First-principles data

Crystal, Symmetry, System, Method, Smallest-magnitude principal value of the ¹³C hyperfine tensor [MHz], Middle principal component of the carbon-13 HFC tensor (ordered by magnitude) [MHz], ¹³C hyperfine tensor eigenvalue with the largest absolute value [MHz], Core spin-polarisation contribution to the ¹³C Fermi contact term [MHz]
C, Fd-3m, "Be on C's site next to N on C's site, charge 0, spin 1/2, about Cs symmetry, nucleus: C with 3 C at 1.49 to 1.51 Å and 1 Be at 1.77 Å, with the most spin", HSE06 hybrid DFT, 43.4, 44.0, 178, -50.7